Simulation summary

At the r2SCAN level, GeZr2C3 [P3m1] (remark: doubtful) shows an electron effective mass of 0.59 m_e.
According to LDA, strontium nitride bromide (Sr2NBr) [R3m] has an electron effective mass of 0.24 m_e.
According to LDA, SrSnSe2 [R-3m] has an electron effective mass of 0.19 m_e.
According to r2SCAN, RbHgBiBr6 [P312] has an electron effective mass of 0.84 m_e.